Calculated properties

Ge/GaAs0.9375P0.0625 on GaAs(110) by HSE06 + spin-orbit coupling => valence-band offset (Ge minus GaAs0.9375P0.0625) 0.603 eV, computed Eg(Ge) 0.711 eV, computed Eg(GaAs0.9375P0.0625) 1.349 eV
PbTiO3/LaScO3 interface, strained to GdScO3 (001) by a dielectric-dependent hybrid + spin-orbit coupling => valence-band offset (PbTiO3 minus LaScO3) 0.999 eV, computed Eg(PbTiO3) 2.424 eV, computed Eg(LaScO3) 6.209 eV
LaScO3/BiScO3 on BiScO3(001) by a dielectric-dependent hybrid + spin-orbit coupling => valence-band offset (LaScO3 minus BiScO3) -0.870 eV, computed Eg(LaScO3) 6.176 eV, computed Eg(BiScO3) 3.488 eV
KTaO3/PbHfxSn1−xO3 (x = 0.5) interface, strained to BiInO3 (001) by a dielectric-dependent hybrid + spin-orbit coupling => valence-band offset (KTaO3 minus PbHf0.5Sn0.5O3) -0.522 eV, computed Eg(KTaO3) 3.552 eV, computed Eg(PbHf0.5Sn0.5O3) 3.574 eV
ZnS0.375Se0.3125Te0.3125/Al0.125Ga0.875P0.6875Sb0.3125 on GaAs(110) by HSE06 + spin-orbit coupling => valence-band offset (ZnS0.375Se0.3125Te0.3125 minus Al0.125Ga0.875P0.6875Sb0.3125) -0.764 eV, computed Eg(ZnS0.375Se0.3125Te0.3125) 2.063 eV, computed Eg(Al0.125Ga0.875P0.6875Sb0.3125) 1.490 eV
β-Al0.5In0.25Ga1.25O3/β-Al0.25In0.25Ga1.5O3 interface, strained to β-Ga2O3 (001) by a dielectric-dependent hybrid + spin-orbit coupling (remark: this method failed a lab check: barrier for holes) => valence-band offset (β-Al0.5In0.25Ga1.25O3 minus β-Al0.25In0.25Ga1.5O3) 0.058 eV
β-AlxIn1−xGaO3 (x = 0.75)/β-Al0.75In0.5Ga0.75O3 interface, strained to β-Ga2O3 (001) by a dielectric-dependent hybrid + spin-orbit coupling (remark: this method failed a lab check: barrier for holes) => valence-band offset (β-Al0.75In0.25GaO3 minus β-Al0.75In0.5Ga0.75O3) -0.154 eV
MgS1−xSex (x = 0.3125)/AlxGa1−xAs (x = 0.4375) interface, strained to Ge (110) by HSE06 + spin-orbit coupling => valence-band offset (MgS0.6875Se0.3125 minus Al0.4375Ga0.5625As) -2.142 eV, computed Eg(MgS0.6875Se0.3125) 3.992 eV, computed Eg(Al0.4375Ga0.5625As) 1.923 eV
CdS1−xTex (x = 0.25)/In0.9375Al0.0625As0.6875P0.3125 interface, strained to GaSb (110) by HSE06 + spin-orbit coupling => valence-band offset (CdS0.75Te0.25 minus In0.9375Al0.0625As0.6875P0.3125) -0.599 eV, computed Eg(CdS0.75Te0.25) 1.353 eV, computed Eg(In0.9375Al0.0625As0.6875P0.3125) 0.488 eV
LaGaO3/Na0.5Ag0.5Ta0.75Nb0.25O3 on SrTiO3(001) by a dielectric-dependent hybrid + spin-orbit coupling => valence-band offset (LaGaO3 minus Na0.5Ag0.5Ta0.75Nb0.25O3) -0.602 eV, computed Eg(LaGaO3) 5.777 eV, computed Eg(Na0.5Ag0.5Ta0.75Nb0.25O3) 3.135 eV
β-(InxGa1−x)2O3 (x = 0.125)/β-(AlxGa1−x)2O3 (x = 0.625) interface, strained to β-Ga2O3 (010) by a dielectric-dependent hybrid + spin-orbit coupling (remark: this method failed a lab check: barrier for holes) => valence-band offset (β-In0.25Ga1.75O3 minus β-Al1.25Ga0.75O3) 0.032 eV
InxAl1−xAs (x = 0.625)/MgSe interface, strained to Zn0.4375Cd0.5625Se (110) by HSE06 + spin-orbit coupling => valence-band offset (In0.625Al0.375As minus MgSe) 1.796 eV, computed Eg(In0.625Al0.375As) 1.144 eV, computed Eg(MgSe) 3.538 eV
PbSnxTi1−xO3 (x = 0.5)/SrHfO3 interface, strained to SrHfO3 (001) by a dielectric-dependent hybrid + spin-orbit coupling => valence-band offset (PbSn0.5Ti0.5O3 minus SrHfO3) 1.184 eV, computed Eg(PbSn0.5Ti0.5O3) 3.014 eV, computed Eg(SrHfO3) 6.437 eV
Na0.5Ag0.5NbO3/PbHf0.25Ge0.75O3 on CaSnO3(001) by a dielectric-dependent hybrid + spin-orbit coupling => valence-band offset (Na0.5Ag0.5NbO3 minus PbHf0.25Ge0.75O3) -0.165 eV, computed Eg(Na0.5Ag0.5NbO3) 2.587 eV, computed Eg(PbHf0.25Ge0.75O3) 2.988 eV
β-AlGaO3/β-(AlxGa1−x)2O3 (x = 0.375) interface, strained to β-Ga2O3 (001) by a dielectric-dependent hybrid + spin-orbit coupling (remark: this method failed a lab check: barrier for holes) => valence-band offset (β-AlGaO3 minus β-Al0.75Ga1.25O3) -0.069 eV
β-(InxGa1−x)2O3 (x = 0.125)/β-Al0.25In0.25Ga1.5O3 interface, strained to β-In0.25Ga1.75O3 (−201) by a dielectric-dependent hybrid + spin-orbit coupling (remark: this method failed a lab check: barrier for holes) => valence-band offset (β-In0.25Ga1.75O3 minus β-Al0.25In0.25Ga1.5O3) -0.020 eV